Simulation summary

* PNbS4 (space group I-4, #82), +2% biaxial strain in the (001) plane, other dimensions held: GGA-PBEsol (remark: without LO-TO splitting) highest Γ-point phonon frequency 428 cm-1
* PbI2 (space group Cmce, #64): rev-vdW-DF2 mass per unit volume 5.912 g/cm3, mean nearest-neighbour distance 3.239 angstrom, cell parameter a 4.601 angstrom, b 7.793 angstrom, lattice parameter c 14.45 angstrom, mean distance between the iodine site and the 3 closest atoms 3.244 angstrom [measured: PbI2 (P-3m1): density = 6.2 g/cm³ (300 K)]